C2/c FeSiO3 clinopyroxene by r²SCAN+U -> ΔEf -2.48 eV atom⁻¹; vs lab value: FeSiO3 (phase not stated): formation enthalpy -1196.2 kJ/mol (298 K)
TlBiTiSnO6 (space group R3m) by DFT (r2SCAN) -> ΔEf -1.93 eV atom⁻¹
K4MgPtS4 (space group Pccm) by hybrid DFT (HSE06) -> ΔEf -1.16 eV atom⁻¹
CrTi2V2O8 (space group P1) by r²SCAN+U -> ΔEf -2.79 eV atom⁻¹
BaSr2CaSnSeS4 (space group Pmn21) by r²SCAN+rVV10 -> ΔEf -2.02 eV atom⁻¹
TaIrBe2 (space group F-43m) by hybrid DFT (HSE06) -> ΔEf -0.42 eV atom⁻¹
Zn2SnAs2I2 (space group P-4m2) by r²SCAN+rVV10 -> ΔEf -0.43 eV atom⁻¹
Mo2Re2N (space group R-3m) by r²SCAN+rVV10 -> ΔEf -0.20 eV atom⁻¹
Re2GeSi (space group P-6m2) by DFT (r2SCAN) -> ΔEf 0.02 eV atom⁻¹
Li2MgThS4 (space group I-42m) by DFT (r2SCAN) -> ΔEf -1.72 eV atom⁻¹
PbBi6O12 (space group P-1) by DFT (r2SCAN) -> ΔEf -1.15 eV atom⁻¹
Li2Pd3B (space group P4132) by DFT (r2SCAN) -> ΔEf -0.45 eV atom⁻¹
Cs4KBaNi6O12 (space group P-1) by r²SCAN+U -> ΔEf -1.35 eV atom⁻¹
LaSn3P3 (space group C2/m) by hybrid DFT (HSE06) -> ΔEf -0.48 eV atom⁻¹
VSiB (space group Cmcm) by DFT-PBEsol -> ΔEf -0.67 eV atom⁻¹
CsDySb2Te5 (space group Pnma) by r²SCAN+rVV10 -> ΔEf -0.80 eV atom⁻¹
Sc3ZnN (space group Pm-3m) by DFT-PBEsol -> ΔEf -1.04 eV atom⁻¹
Pb4Bi2Te (space group R-3m) by r²SCAN+rVV10 -> ΔEf -0.11 eV atom⁻¹
Ga2Se3 (space group Cmc21) by vdW-DF-cx -> ΔEf -0.52 eV atom⁻¹; vs lab value: Ga2Se3 (phase not stated): formation enthalpy -406 kJ/mol
Sc2TiN3 (space group Immm) by DFT-PBEsol -> ΔEf -2.02 eV atom⁻¹
HfRu2Ir2Ga3 (space group I-42d) by r²SCAN+rVV10 -> ΔEf -0.69 eV atom⁻¹
Cu2S (space group P-3m1) by HSE06+D3 -> ΔEf 0.00 eV atom⁻¹; vs lab value: Cu2S (chalcocite, P21/c): formation enthalpy -79.5 kJ/mol (298.15 K)
Ti5NbTe2 (space group P-4m2) by r²SCAN+rVV10 -> ΔEf -0.38 eV atom⁻¹
kyanite (Al2SiO5) (space group P-1) by PBE0 -> ΔEf -3.07 eV atom⁻¹; vs lab value: formation enthalpy -2596 kJ/mol, or -3.3632 eV/atom (kyanite, 298 K, adjusted within uncertainties for consistency among polymorphs, calorimetry and phase equilibria)
beta1-NiZn (space group P4/mmm) by DFT (r2SCAN) -> ΔEf -0.25 eV atom⁻¹
K3Ga2N3 (space group Cmcm) by DFT (r2SCAN) -> ΔEf -0.15 eV atom⁻¹
CoNi3Si8 (space group Cmmm) by DFT (r2SCAN) -> ΔEf -0.40 eV atom⁻¹
Y2NiB10 (space group Pbam) by DFT (r2SCAN) -> ΔEf -0.57 eV atom⁻¹
rhombohedral BiAlO3 (space group R3c) by DFT (r2SCAN) -> ΔEf -2.27 eV atom⁻¹
CuMg3O4 (space group I4/mmm) by r²SCAN+U -> ΔEf -2.45 eV atom⁻¹
Sn5Se4S (space group R3m) by r²SCAN+rVV10 -> ΔEf -0.44 eV atom⁻¹
La2TaNbO2N4 (space group P1) by DFT (r2SCAN) -> ΔEf -2.18 eV atom⁻¹